Simulation summary

Q: What does PBE give for Cr<sub>3</sub>Se<sub>4</sub> (C2/m, #12)?
A: The largest atomic moment is 3.07 μB, the magnetisation is 0.00 T, the size of the spin polarisation at Fermi level is 0.0 % and the lead of parallel spins over the best other order is -27 meV per magnetic atom.
Experiment gives Cr3Se4 (C2/m) an ordered moment of 4 μB (for Cr, 4.2 K, Cr I site).

Q: What does r²SCAN+U give for CsF<sub>6</sub>Mn<sub>2</sub> (Pnma, #62)?
A: The largest atomic moment is 4.11 μB, the magnetisation is 0.73 T and the lead of parallel spins over the best other order is 7 meV per magnetic atom.